First-principles data

DFT (r2SCAN) gives Rb2AgTaSe4 (space group C2, No. 5) a D_calc of 4.77 g/cm³, an energy above the convex hull of competing phases of 21 meV atom⁻¹ and an E_coh per atom of 3.89 eV per atom.

r2SCAN+U predicts that Li2Ni2F9 (space group P1) has a calculated minimum direct band gap of 1.62 eV.

r2SCAN+rVV10 predicts that squaric acid (C4H2O4) has a formation energy from the elements of -0.64 eV per atom.

DFT (r2SCAN) predicts that K2ZnO2 (space group Ibam, No. 72) has a V/N of 16.7 A^3/atom.